Calculated properties

r²SCAN run on Ni2 Si3 Y1 (space group #139) finished: enthalpy of formation = -0.7 eV atom⁻¹
r²SCAN+rVV10 run on ThCr2Si2-type BaRh2As2 (space group #139) finished: enthalpy of formation = -0.9 eV atom⁻¹
GGA-PBE run on As5 Cs1 La2 Pa2 (space group #166) finished: enthalpy of formation = -1.1 eV atom⁻¹
r²SCAN+rVV10 run on As1 Se2 Ta2 (space group #160) finished: enthalpy of formation = -0.8 eV atom⁻¹
r²SCAN+rVV10 run on Mg1 O4 Te1 (space group #14) finished: enthalpy of formation = -1.8 eV atom⁻¹
r²SCAN+rVV10 run on Zn(OH)2 (space group P212121) finished: enthalpy of formation = -1.3 eV atom⁻¹ [measured: formation enthalpy -641.9 kJ/mol, or -1.331 eV/atom (single crystal, 298 K)]
r²SCAN run on Bi1 F7 Pb2 (space group #44) finished: enthalpy of formation = -2.5 eV atom⁻¹
r²SCAN+rVV10 run on H1 Pb1 Sc3 (space group #221) finished: enthalpy of formation = -0.5 eV atom⁻¹
r²SCAN run on RbAlMo2O8 (space group R-3) finished: enthalpy of formation = -2.4 eV atom⁻¹
r²SCAN run on Al4 U1 (space group #139) finished: enthalpy of formation = -0.1 eV atom⁻¹ [measured: Al4 U1 (Imma): formation enthalpy -129.7 kJ/mol]
r²SCAN+rVV10 run on I6 In2 Zr1 (space group #14) finished: enthalpy of formation = -0.8 eV atom⁻¹
r²SCAN+rVV10 run on Ag1 I3 In2 (space group #148) finished: enthalpy of formation = -0.4 eV atom⁻¹
GGA-PBE run on Ir1 Zr1 (space group #221) finished: enthalpy of formation = -0.8 eV atom⁻¹
r²SCAN run on Ba1 O3 Ta1 (space group #221) finished: enthalpy of formation = -3.1 eV atom⁻¹
r²SCAN run on Nd2 O2 Te1 (space group #139) finished: enthalpy of formation = -3.2 eV atom⁻¹
r²SCAN run on Bi3 Pb5 Te10 (space group #164) finished: enthalpy of formation = -0.4 eV atom⁻¹